Computed values

DD-r²SCAN run on bixbyite O3Y2, aluminum substitutional on yttrium (Al_Y), Y site with 6 O ligands, mean bond length 2.28 Å, net spin moment 1 μB when the charge is +1 and 0 μB when it is 0 finished: E(0/+) - E_VBM = 1.63 eV, E_CBM - E(0/+) = 5.18 eV
rev-vdW-DF2 run on reaction MoH2Cp2* + O* → MoH2(cyclo[CCHCHCHCH])(Cp)* + OH* on Mo(110) finished: ZPVE correction to the forward barrier height = -0.08 eV
r2SCAN run on a-InGaO (In:Ga = 2:1), O atom (bonded to 3 In and 1 Ga at 2.11 to 2.32 Å), quenched, defect-free, sample ID 7 (remark: such values missed their lab check; a learned potential made the glass) finished: nuclear quadrupole coupling constant C_Q of ¹⁷O = -2.52 MHz, η (EFG) = 0.67
PBE0-D3(BJ)/SMD//B3LYP-D4 run on Ti–O bond cleavage in Ti(OH)3-OTi(OH)3 (a cluster model of TiO2) by H2O2 in aqueous solution with the reagent's O–O bond left intact, plus 3 explicit H2O, etchant conc. 1 M, route beginning with attachment of the incoming group to the metal (remark: this method missed its lab check; the change with temperature is unreliable; the metal has fewer neighbors than in many solids, so may react far more easily than its film; the metal may hold too few waters; ωB97M-V's barriers on metals are below measured ones; forms with a further bridge, which can be much lower, were left out) finished: log₁₀(k_TST/s⁻¹) per bond (80 °C, [etchant] = 1 M) = 5.6
RPBE//rev-vdW-DF2 run on Si3H8* → SiH3SiH2SiH2* + H* on δ-Ni2Si(100) (b < a < c), Ni-terminated, 13.4 Si nm⁻² precoverage, lateral cell area: 1.05 nm² (remark: the surface itself rearranges) finished: reverse activation barrier from the separately adsorbed products = 2.03 eV, transition-state energy relative to the gas-phase reactant = 0.98 eV
PBE0-D3(BJ)//ωB97X-D3(BJ) run on Rh(Me-amd)(CO)2 + HBr → RhH(Me-amd)Br(CO)2 (oxidative addition, gas phase), Me-amd: N,N'-dimethylacetamidinate (remark: the same calculation in ωB97M-V missed its lab check on transition metals' reaction enthalpies; the path may end in a higher isomer of the product) finished: heat of reaction ΔH at 298 K = -42.4 kJ mol⁻¹
HSE06 on r²SCAN geometries run on Si_Mg-doped MgZnO2 (Pmc21) at 6.25% site fraction, 1.3×10²¹ Si/cm³, ordered alloy, neutral dopants in a periodic supercell, undoped r2SCAN lattice parameters, without SOC (remark: this method missed its lab check) finished: optical mass for E ∥ a in the rigid-band model of the undoped crystal at matched electron density = 0.567 mₑ, conductivity effective mass along b for the undoped host with rigid bands filled to the same electron concentration = 0.584 mₑ, cc component of the optical mass tensor for undoped host bands rigidly filled to the same electron density = 0.574 mₑ
r²SCAN+rVV10 run on α-cristobalite SiO2(101) surface with a single-silanol density of 4.9 nm⁻², reaction O-Ni(C5H5)* + HCOOH → O-Ni(O2CH)* + CpH (co-reactant's ligand exchange; following O-H* + NiCp2 → O-Ni(C5H5)* + CpH; the grafted Ni is bonded to one O of the surface), lateral cell area of 1.63 nm² finished: ΔZPE‡ (transition state minus adsorbed state) = -0.14 eV, zero-point correction to ETS, with the separated reactants as the zero of energy = -0.09 eV, ZPE shift of the initial-state adsorption energy (before reaction) = 0.05 eV, ZPE correction to the reaction energy, separated reactants → separated products = -0.03 eV
r2SCAN run on GaInO4Zn in P2/m, defect pair of a silicon substitutional on gallium and a gallium monovacancy (Si_Ga–V_Ga), ordered cations, spin moment of 1 μB in the -1 charge state and 0 μB in the -2 charge state, with the -1 state in a metastable geometry (remark: one charge is never the lowest (negative U); such values missed their lab check) finished: E_rel (q = -1, from the q = -2 geometry) = 0.43 eV, mean number of phonons emitted (Huang–Rhys factor) on relaxing in charge state -1 from the charge -2 geometry = 11, effective phonon energy ħΩ in charge state -1, along the -1/-2 configuration coordinate = 26 meV, E_rel (q = -2, from the q = -1 geometry) = 0.51 eV, mean number of phonons emitted (Huang–Rhys factor) on relaxing in charge state -2 from the charge -1 geometry = 12, effective phonon energy ħΩ in charge state -2, along the -1/-2 configuration coordinate = 30 meV
RPBE run on a 3-atom Zn cluster on Rh(111), lowest form found, unreacted with the surface (remark: the same calculation in r2SCAN+rVV10 missed its lab check) finished: energy per atom to break the cluster up completely into isolated adatoms on the surface = 0.05 eV, E_detach (one atom to an isolated adatom) = 0.13 eV, E_f/atom, referenced to the bulk metal = -0.55 eV, Eb/n relative to isolated gas-phase atoms (positive = bound) = 1.29 eV
PBE0-D3(BJ)/SMD//B3LYP-D4 run on H3O⁺-mediated Ga–N bond hydrolysis in Ga(OH)2(H2O)–NH2 (GaN cluster model) in aqueous solution, hydrolysis reaction, 3 additional explicit waters, etchant concentration 1 mol/L (remark: this method missed its lab check; the change with temperature is unreliable; the metal has fewer neighbors than in many solids, so may react far more easily than its film; the metal may hold too few waters; ωB97M-V's barriers on metals are below measured ones) finished: log₁₀(k_TST/s⁻¹) per bond (80 °C, [etchant] = 1 M) = 4.4
PBEsol ΔSCF on r²SCAN+rVV10 geometries run on β-Si3N4(0001) (6.0 NH2/nm², 6.0 NH/nm²), Si atom (in a molecule with no bond to the surface; bonded to 2 H and 2 N) of intact adsorbed SiH2(NHtBu)2, surface concentration Γ = 0.67 nm⁻² (remark: its lab check passed, but had no case like this) finished: Si 2p3/2 binding energy (referenced to the vacuum level of the adsorbate-free surface, calibrated to one measured line) = 105.08 eV, ΔBE(Si 2p3/2) vs. the substrate peak = 0.53 eV
r2SCAN run on near-interfacial Ge DB with three back bonds to Si in a stack of SiO2 on strain-relaxed (001) Si0.75Ge0.25, 0.5 Å into the Si0.75Ge0.25 from interface 2, total charge 0, reaction: Ge• + NH3 → Ge-NH2 + H (remark: one path at one site in one model; the bonds that change differ from those named; the released atom ends up bonded, not free; the products have a lower arrangement; not checked against measurements) finished: activation energy of the reverse reaction = 0.40 eV
r²SCAN-D4//ωB97X-D3(BJ) run on gas-phase protolytic release of EtCpH from (EtCp)Rh(CO)2 by HCl, leaving RhCl(CO)2, EtCpH: 1-ethylcyclopentadiene (remark: the same calculation in ωB97M-V missed its lab check on activation energies; the saddle lies below the separated products) finished: activation enthalpy ΔH‡ at 298 K for the singlet pathway from isolated reactants = 77.0 kJ mol⁻¹
PBEsol ΔSCF on HSE06 geometries run on a-Al2O3 on a-SiO2, O atom (bonded to 1 H at 0.99 Å and 2 Al at 1.82 to 1.83 Å; bonded to the added H; 4.6 Å into the amorphous Al2O3 from the interface) at an O vacancy with added 2 H (charge +2; 3.0 Å into the amorphous Al2O3 from the interface) in a stack (remark: atoms' shifts narrowly missed their lab check; one small model of the interface) finished: XPS binding-energy shift of O 1s from the same atom's defect-free value = 4.31 eV, O 1s core-level shift in the initial-state approximation, with respect to the same atom in the absence of the defect = 3.88 eV, final-state term of ΔEB(O 1s) relative to the same atom in the defect-free model = 0.43 eV
r2SCAN run on AlNi in Pm-3m, pure shear stress on the (001) plane in the [100] direction finished: separation of the neighboring nickel atoms pulled apart most when sheared to 17.5% strain = 3.023 Å
r2SCAN run on interstitial H in a non-crystalline In-Al-Zn mixed oxide (In:Al:Zn = 3:1:2 by moles of metal), +1 charge state, OH with O bonded to In×2 (2.19/2.20 Å), d(H···O) = 1.73 Å to the next O (remark: a learned potential made the glass; this method's wavenumbers just missed their lab check) finished: ν_O-H (harmonic) = 3206 cm⁻¹, R_O-H = 0.990 Å, net Bader charge of H = 0.59 e
RPBE on rescaled r²SCAN geometries run on Mo2N in I41/amd, free-standing 0.21 nm thick (100) film, 1 atomic layer finished: highest atom-resolved magnetic moment = 1.86 Bohr magnetons, minimum local magnetic moment (negative if antiparallel to the largest) = -1.86 Bohr magnetons, summed site magnetic moments Σm_i per 6-atom cell = 0.00 Bohr magnetons
r²SCAN-D4/SMD//B3LYP-D4 run on HF2⁻-induced splitting of Ti(OH)3-OTi(OH)3 (TiO2 model cluster) at its Ti–O bond under aqueous conditions, 1 further explicit water, etchant at 1 M, pathway in which the metal is attacked first by the new group (remark: this method missed its lab check; includes the metal's uptake of water; the metal may hold too few waters; with so few waters the separated reactants lie too high, so the etchant seems too reactive; forms with a further bridge, which can be much lower, were left out) finished: ΔG(separated reactants → reactant complex) at 25 °C = -11.0 kJ mol⁻¹, Gibbs free energy of the first transition state (Ti-F bond formation) relative to the separated reactants at 25 °C = 0.8 kJ mol⁻¹, Gibbs free energy of the first intermediate (bond intact, new non-water ligand on the metal) relative to the separated reactants at 25 °C = -34.4 kJ mol⁻¹, G_rel(TS2) at 25 °C (Ti–F bond making, isolated reactants = 0) = -17.8 kJ mol⁻¹, G_rel of intermediate 2 after coordination of a new non-water ligand to the metal and before bond cleavage (25 °C, reference: separated reactants) = -58.1 kJ mol⁻¹, ΔG(TS3, Ti–O cleavage) vs. separated reactants at 25 °C = -10.1 kJ mol⁻¹
HSE06 (partly with r²SCAN force constants) + T-matrix and Boltzmann transport run on OZn, carbon substitutional on oxygen (C_O), C relaxed into a vacancy–C_i-like complex with q = +4, phonon–electron scattering omitted, directional avg. (remark: the same calculation in r2SCAN missed its lab check on dopants that give free carriers; the defect's scattering is probably a little low; from a small supercell, whose images affect the defect strongly; rough, as an atom is too loosely held to be harmonic; the force constants are rough) finished: concentration of defects at which the phonon thermal conductivity at room temperature falls by 10% = 1.8e+18 per cm³, concentration of defects at which the phonon thermal conductivity at room temperature falls by 50% = 3.1e+19 per cm³
r²SCAN on r²SCAN+rVV10 geometries run on amorphous Al2O3 bearing 7.2 OH groups per square nanometer, N atom (bonded to 2 C and Hf, and to Al of the surface) of intact adsorbed Hf(NEtMe)4, surface concentration Γ = 0.45 nm⁻² (remark: one small patch, and a learned potential made the glass; the surface is metastable, as it has a lower form; at best metastable, as a reacted form is lower) finished: N Bader charge (ground state) = -1.39 e, Bader charge on core-ionised N, counting the hole's positive charge = -1.26 e, extra electrons in the adsorbate's Bader volumes with the core hole relative to the ground state (overestimate of charge transfer) = 0.12
HSE06 on r²SCAN geometries run on a-In–Ga–Zn–O with cation ratio In:Ga:Zn = 3:2:1, O atom (neighbours Ga at 1.90 Å (which has 5 O), Zn at 1.93 Å (4 O), Zn at 1.97 Å (5 O), In at 2.64 Å (5 O); 2.66 Å from the defect) at an O vacancy (charge +2; the missing O was bonded to 2 In, 1 Ga and 1 Zn; nearest metals In at 2.4 Å, In at 2.5 Å, Ga at 2.6 Å, Zn at 2.9 Å and Zn at 3.0 Å) (remark: such values missed their lab check; a learned potential made the glass) finished: nuclear quadrupole coupling constant C_Q of ¹⁷O = -2.93 MHz, η (EFG) = 0.45
r2SCAN run on amorphous Ga-Zn oxide (Ga:Zn = 2:1), Ga atom (bonded to 4 O; to 5 O without the defect; 2.21 Å from the defect) at an O vacancy (charge +2; the missing O was bonded to 2 Ga and 1 Zn; nearest metals Ga at 1.9 Å, Ga at 2.2 Å, Zn at 2.5 Å, Ga at 3.4 Å and Ga at 3.5 Å) (remark: not checked against measurements; a learned potential made the glass; without the cell's charged background, about 0.2 eV higher per unit of positive charge; with the core hole its sign may differ) finished: initial-state Ga 1s core-level binding energy shift relative to the Ga average in the defect-free film = 0.55 eV, ΔEB(Ga 1s, initial state) with respect to the same site in the defect-free cell = 0.50 eV
optB86b-vdW on r²SCAN geometries run on V2AlC in P63/mmc, La migration by the vacancy mechanism, on Al's site, paired with a vacancy of Al (remark: the same calculation in r2SCAN missed its lab check; may not be converged with the cell's size; diffusion in real samples may be far faster) finished: activation energy for diffusion including the vacancy formation energy relative to bulk aluminum = 2.85 eV
PBEsol ΔSCF on r²SCAN+rVV10 geometries run on Ir(111)-(2×2) with 0.25 ML of O in fcc sites, Br atom (bonded to 3 Ir of the surface; Br-surface Ir 2.54 to 2.80 Å) of reacted SiBr4 (split into Br2Si (on Ir and O) and 2 × Br (on Ir)), surface concentration Γ = 0.98 nm⁻² (remark: its lab check passed, but had no case like this; other products may be lower) finished: binding energy of the Br 3d5/2 photoemission line (zero at the Fermi level, calibrated using one measured line) = 68.64 eV
PBEsol ΔSCF on r²SCAN+rVV10 geometries run on F-terminated m-HfO2(-111) (18.3 F nm⁻²), C atom (bonded to 3 H and N; one of 3 alike) of intact adsorbed NMe3, surface concentration Γ = 0.76 nm⁻² (remark: its lab check passed, but had no case like this; the surface is metastable, as it has a lower form; a bond of the surface opens) finished: C 1s binding energy (referenced to the vacuum level of the adsorbate-free surface, calibrated to one measured line) = 291.97 eV
r²SCAN on r²SCAN+rVV10 geometries run on pristine monoclinic ZrO2(-111), C atom (bonded to 2 H, C and Zn) of intact adsorbed ZnEt2, surface concentration Γ = 0.75 nm⁻² finished: C Bader charge (ground state) = -0.33 e, Bader charge on core-ionised C, counting the hole's positive charge = -1.14 e, extra electrons in the adsorbate's Bader volumes with the core hole relative to the ground state (overestimate of charge transfer) = 0.18
HSE06 on r²SCAN geometries run on amorphous In-Ga-Zn oxide (In:Ga:Zn = 1:4:1), In atom (neighbours O at 2.04, 2.15, 2.18 and 2.18 Å; H at 1.80 Å; nearest metal Zn at 2.85 Å; 1.8 Å from the defect) at interstitial H (charge -1; as H on metal; nearest metals In at 1.8 Å, Ga at 2.2 Å, Ga at 2.5 Å, Ga at 2.7 Å and In at 2.8 Å) (remark: such values missed their lab check, which had only other elements; a learned potential made the glass; usually not the lowest form at this charge; includes a lasting rearrangement of the glass) finished: nuclear quadrupole interaction constant C_Q(¹¹⁵In) = -99 MHz, η (EFG) = 0.37
HISS run on H interstitial in an amorphous In-Zn mixed oxide (In:Zn = 5:1 by moles of metal), structure 4, 174 atoms per cell, EF = EC, μ = ½E(H2) (remark: a learned potential made the glass; the activation energy is too high, to judge by measurements) finished: E_f + Em (lowest formation energy, long-range migration barrier), q = +1 = 0.16 eV
HSE06 run on 4H-SiC in P63mc, Cl on C's site next to Ti on Si's site, 4H polytype, charge 0, spin 1/2, on the quasi-cubic site of C and the quasi-cubic site of Si, about Cs symmetry, nucleus: Ti with 4 C at 1.96 to 2.39 Å, 1 Cl at 2.41 Å and 1 Si at 2.64 Å, part of the defect and with the most spin (remark: transition-metal guests' couplings missed their lab check; the ground state is unsure; the orbital term is left out, and may be large) finished: A_dip(⁴⁷Ti) (A∥ = A_iso + 2A_dip) = 12.4 MHz
r2SCAN run on V at the coincidence interface of Cu(111) with N-terminated TiN(111), substituting on the most compressed Cu site, one solute atom per 0.66 nm², matched at 4:3 surface cells, rotated by 30°, TiN strained by -2.4% and -2.4% (remark: not checked against measurements; an idealized interface, with no sites tried inside the TiN; the two sides sheared, so it depends on the coverage) finished: ΔE_seg (bulk Cu substitutional reference, negative = exothermic segregation) = -0.14 eV
r²SCAN on PBEsol geometries run on Ta in Im-3m, indium atoms randomly occupying tantalum lattice sites, 3.0 for every 100 atomic sites of the perfect crystal finished: approx. Ta share of PDOS(EF) = 99 %, approx. In share of PDOS(EF) = 1 %